First-principles data

Crystal, Case, Method, Remark, Result
AlI3/D0_23-ZrAl3(110) (Al-terminated), -, optB88-vdW//rev-vdW-DF2, "the same calculation in rev-vdW-DF2 missed its lab check; some starts fell apart, so it may be short-lived", "adsorption energy E_ads (negative = bound) -2.51 eV; ΔEf (vs. Al(s), HI(g), H2(g)) -5.46 eV"
atomic H adsorbed on Al-terminated γ-TiAl(110) precovered with 11.0 Cl per nm², lateral cell area: 1.37 nm², rev-vdW-DF2, the surface itself rearranges; the layer rearranges into a lower form than its reference; the layer has a lower arrangement that the search missed; may include a further rebuilding of the surface; the layer is metastable, Bader charge on the adsorbate (net) -0.73 e; Δφ on adsorption 0.00 eV; highest-frequency harmonic mode of the adsorbate 1290 1/cm
"slab model of the orthorhombic Pca21 ZrO2 (100) surface (free-standing, 6 cation layers)", "polar axis c, 1×2 cell, bare, doped with 1 La for Zr and 1 F for O per 51 Å² cell, dopants in the middle layers", r2SCAN+rVV10, not checked against measurements, effective coordination number averaged over La sites 7.4; average La–ligand distance in the first coordination shell 2.388 angstrom; average Bader effective charge of La 2.17 e; mean cation-only coordination number of F 3; average F–ligand distance in the first coordination shell 2.240 angstrom; average Bader effective charge of F -0.81 e
"OH-terminated m-HfO2(-111) (terminal OH: 2.3 nm⁻², bridging OH: 2.3 nm⁻²)", "surface Hf atom (bonded to 6 O, and to Cl of the adsorbate; 1.5 Å below the adsorbate-free surface's top heavy atom; one of 2 alike) beside reacted WCl6 (split into Cl5W (on Hf and O) and Cl (on Hf)), adsorption density 0.76 nm⁻²", r2SCAN+rVV10, other products may be lower, Hf-O bond length (min) 2.10 angstrom; longest Hf–O bond length 2.21 angstrom; bond length between surface Hf and adsorbate Cl 2.47 angstrom
interstitial-type O defect near the boundary of non-crystalline HfO2 on non-crystalline In3GaZn2O8, "0.8 Å deep in a-HfO2 from interface 2, coordination 3 Hf + 1 Zn (q = 0), 3 Hf + 1 Zn (q = -2)", HSE06, one site in one model; this method missed its lab check; includes rebonding, ΔQ between the relaxed geometries of charge states 0 and -2 13.9 amu^½ Å
solid C10H20ClN2Sb (SMILES CC(C)(C)[N]1C=C[N](C(C)(C)C)[Sb]1[Cl]), orthorhombic molecular crystal in Pbca with 8 formula units in the unit cell, rev-vdW-DF2, "the crystal's bond lengths may be wrong, to judge by measurements", mass density 1.647 g/cc; shortest lattice parameter 10.907 angstrom; intermediate unit cell dimension 11.477 angstrom; largest lattice constant 20.969 angstrom; lowest non-acoustic phonon frequency at the Gamma point 10 1/cm
bare Ir(111), "surface Ir atom (bonded to 9 Ir, and to C and Co of the adsorbate; 0.1 Å above the adsorbate-free surface's top heavy atom) beside intact adsorbed CoCp2, coverage 0.98 per nm²", r2SCAN on r2SCAN+rVV10 geometries, "partly dissociated, with a bond stretched by over 18%; may be in another magnetic state", "Bader atomic charge q(Ir) in the electronic ground state -0.01 e; Ir Bader charge (core-hole state, incl. hole charge) -0.16 e"
OH⁻-induced splitting of Si(OH)F2-GeH3 (SiGe model cluster) at its Si–Ge bond under aqueous conditions, "3 additional explicit water molecules, 1 M etchant, associative mechanism", ωB97M-V/C-PCM//B3LYP-D4, this method missed its lab check, "relative Gibbs energy of the pre-reactive complex (25 °C, separated reactants as zero) -39.5 kJ mol⁻¹; Gibbs activation energy ΔG‡ of TS1 measured from the separate reactants (2 H transfers with formation of the Si-O bond, 25 °C) 8.2 kJ mol⁻¹; Gibbs free energy of the first intermediate (adduct) relative to the separated reactants at 25 °C -62.2 kJ mol⁻¹; G(TS2) − G(separated reactants) for the Si–Ge bond-breaking step at 25 °C -33.5 kJ mol⁻¹; ΔG of the second intermediate vs. separated reactants (bond broken, new group bound to the center, 25 °C) -64.5 kJ mol⁻¹; relative Gibbs energy of the third transition state (hydrogen transfer, 25 °C, separated reactants = 0) -56.8 kJ mol⁻¹"